Computed values

formula & symmetry & system & functional & remark & enthalpy relative to the P-3m1 structure [meV/atom] \\
\hline
CoCu & P4/nmm & at 10 GPa & RPA@PBEsol & doubtful: it includes the strain energy of another functional's geometry & 49.83 \\